We ran DFT-r2SCAN on Cs5SiBiAs2 (P21/m) and found that its volume is 43.2 Å³ per atom.

When Ni3SiH (R-3c) is calculated with DFT-r2SCAN, the volume is 8.8 Å³ per atom.

We ran DFT-r2SCAN on BN (Pm) (temperature: 300, grain: 20) and found that its lattice contribution to the thermal conductivity at 300 K (directional average, single isotope per element, r2SCAN + BTE) is 85.38 W m-1 K-1, its four-phonon scattering rate of heat-carrying phonons normalized to their total rate at 300 K (Boltzmann equation, r2SCAN functional) is 8.0 % and its r2SCAN BTE mean free path Λ50 at 50% thermal conductivity accumulation at 300 K is 38.2 nm.

We ran Boltzmann equation in PET-MAD, on a structure that the potential relaxed and DFT didn't on KBeAlAsP (Imm2) (temperature: 300) and found that its directionally averaged lattice contribution to the thermal conductivity at 300 K (MLFF + BTE) is 4.18 W m-1 K-1, its phonon thermal conductivity in the direction of highest conductivity at 300 K from Boltzmann transport calculations with an ML potential is 5.82 W m-1 K-1, its LTC in the most thermally resistive direction at 300 K from the phonon Boltzmann equation with MLIP force constants is 1.59 W m-1 K-1, its highest-to-lowest directional ratio of lattice thermal conductivity κl at 300 K obtained by solving the BTE with a machine learning potential (MLP) is 3.66, its Tr(κL)/3 of the isotope-pure crystal at 300 K from the phonon Boltzmann equation with an ML interatomic potential is 4.20 W m-1 K-1 and its average phonon broadening relative to mode frequency at 300 K from the BTE with a machine-learning force field is 2.42 %.

We ran DFT-r2SCAN on the (10-13) facet of LaNiP (lanthanum nickel phosphide) (P63/mmc, no. 194) (no spin) and found that its electron work function is 2.62 eV.

When X1-Nd2SiO5 is calculated with DFT-r2SCAN (remark: 4f levels left out), the calculated E_gap is 5.32 eV.

We ran r²SCAN+rVV10 on Sr2CeS4 (strontium cerium sulfide) (Pbam, no. 55) and found that its mass density is 3.95 g/cm^3, its formation energy ΔEcp relative to the most competing phases is 22 meV atom⁻¹ and its cohesion energy is 5.22 eV per atom.

We ran r²SCAN+rVV10 on AlOF (R3m, no. 160) and found that its bulk modulus K is 74 GPa.